Relaxed structures from a DFT study of Pd on Ga's site in Ga3AlP4 (P-43m)

They can include metastable forms and reference structures, such as a clean host or a free molecule. Learned potentials proposed many of the starting structures, and made any amorphous part.

A periodic cell (Al6Ga17P24Pd, charge +1, net moment 2 μB), relaxed in DD-RSH-CAM:
48
Lattice="-5.4595 -5.4595 5.4595 -5.4595 5.4595 5.4595 -5.4595 0 -10.9189" pbc="T T T"
P -6.812 -1.357 -9.556
Ga -8.173 0.004 -8.197
P -6.817 1.36 -6.761
Ga -8.187 -2.701 -5.472
Al -10.894 0.04 -5.475
Al -10.926 -5.445 -5.447
Al -5.428 -0.011 -5.434
Ga -8.183 2.76 -5.432
P -9.511 -4.09 -4.081
P -6.822 -1.364 -4.1
P -12.242 -1.299 -4.062
P -9.556 1.379 -4.102
P -4.086 1.35 -4.081
Pd -10.966 -2.775 -2.762
Ga -8.199 -0.003 -2.772
Ga -13.664 0.037 -2.704
Ga -2.711 -0.004 -2.716
Ga -10.914 2.739 -2.724
Ga -5.442 2.715 -2.711
P -9.642 -1.408 -1.436
P -4.098 -1.367 -1.367
P -6.833 1.337 -1.362
P -12.29 1.385 -1.359
P -9.552 4.095 -1.35
P -15.002 -1.348 -1.348
Ga -8.215 -2.773 -0.027
Al -10.972 -0.002 -0.014
Al -5.452 -0.003 -0.004
Ga -8.186 2.717 0.001
P -6.85 -1.357 1.329
P -9.566 1.337 1.339
P -12.264 -1.362 1.384
P -4.095 1.363 1.372
P -6.819 4.091 1.362
Ga -5.468 -2.719 2.712
Ga -8.196 -0.006 2.723
Ga -10.919 2.719 2.727
Ga -5.454 2.741 2.737
Ga -13.636 -0.014 2.758
P -6.803 -4.086 4.106
P -9.543 -1.358 4.12
P -4.111 -1.349 4.1
P -12.267 1.35 4.103
P -6.828 1.362 4.086
Ga -8.16 -2.745 5.487
Al -10.916 -0.004 5.475
Ga -8.187 2.732 5.457
P -9.559 1.371 6.817

A periodic cell (Al6Ga17P24Pd, charge -1, net moment 2 μB), relaxed in DD-RSH-CAM:
48
Lattice="-5.4595 -5.4595 5.4595 -5.4595 5.4595 5.4595 -5.4595 0 -10.9189" pbc="T T T"
P -6.92 1.283 -6.857
Al -5.501 0.014 -5.502
Ga -8.191 2.7 -5.491
Al -10.927 -5.439 -5.425
Ga -8.21 -2.756 -5.421
Al -10.923 -0.03 -5.415
P -9.613 -4.053 -4.054
P -6.807 -1.363 -4.102
P -9.561 1.371 -4.094
P -12.233 -1.416 -4.049
Ga -13.622 -0.026 -2.736
Ga -2.756 0.011 -2.746
Ga -8.126 0.061 -2.741
Ga -10.928 2.723 -2.724
Pd -10.917 -2.733 -2.561
P -4.107 -1.367 -1.37
P -9.467 -1.277 -1.413
P -12.287 1.365 -1.351
P -6.768 1.417 -1.37
P -9.559 4.111 -1.373
P -15.026 -1.34 -1.344
Ga -8.193 -2.696 -0.046
Al -10.882 -0.004 -0.043
Al -5.457 0.011 -0.005
Ga -8.188 2.741 -0.014
P -9.566 -4.085 1.318
P -12.268 -1.357 1.318
P -6.813 -1.363 1.358
P -1.379 -1.369 1.367
P -9.548 1.366 1.358
P -4.111 1.359 1.371
P -6.827 4.108 1.363
Ga -5.485 -2.762 2.738
Ga -10.889 -2.691 2.702
Ga -2.799 -0.064 2.747
Ga -13.666 0.009 2.681
Ga -8.169 0.012 2.729
Ga -10.929 2.718 2.725
Ga -5.458 2.743 2.743
P -6.851 -4.117 4.106
P -9.531 -1.351 4.1
P -4.145 -1.415 4.124
P -12.286 1.342 4.089
P -6.802 1.356 4.116
Ga -8.171 -2.718 5.496
Al -10.918 -0.003 5.451
Ga -8.19 2.723 5.456
P -9.557 1.347 6.822

A periodic cell (Al6Ga17P24Pd, charge -2, atomic moments summing to 0.6 μB), relaxed in r2SCAN:
48
Lattice="-5.4595 -5.4595 5.4595 -5.4595 5.4595 5.4595 -5.4595 0 -10.9189" pbc="T T T"
P -6.841 -1.373 -9.532
Ga -8.232 -0.052 -8.116
P -6.856 1.327 -6.883
P -9.613 -1.414 -6.762
Al -5.502 0.009 -5.511
Ga -8.17 2.671 -5.522
Al -10.895 -5.446 -5.4
Ga -8.212 -2.786 -5.397
Al -10.958 -0.023 -5.386
P -6.823 -1.355 -4.096
P -9.551 1.377 -4.095
P -9.529 -4.132 -4.036
P -12.308 -1.337 -4.006
Pd -10.923 -2.749 -2.734
Ga -5.475 -2.728 -2.743
Ga -8.176 0.024 -2.715
Ga -2.734 0.019 -2.734
Ga -10.922 2.706 -2.724
P -4.108 -1.353 -1.376
P -9.542 -1.341 -1.448
P -12.297 1.378 -1.366
P -6.784 1.398 -1.371
P -9.545 4.089 -1.376
Ga -8.219 -2.69 -0.076
Al -10.891 -0.02 -0.074
Al -5.463 0.01 0.013
Ga -8.194 2.728 -0.004
P -9.543 -4.101 1.323
P -12.237 -1.408 1.304
P -6.848 -1.363 1.364
P -4.101 1.348 1.392
P -9.569 1.364 1.356
P -6.825 4.097 1.37
Ga -10.88 -2.724 2.699
Ga -13.619 -0.052 2.66
Ga -8.197 0.017 2.733
Ga -5.459 2.728 2.744
Ga -5.509 -2.724 2.762
P -6.847 -4.095 4.136
P -9.546 -1.361 4.105
P -12.289 1.349 4.07
P -6.826 1.368 4.112
P -4.115 4.098 4.107
Ga -8.169 -2.686 5.54
Al -10.93 0.014 5.454
Ga -8.2 2.742 5.465
P -9.602 1.403 6.833
Ga -8.221 0.022 8.181
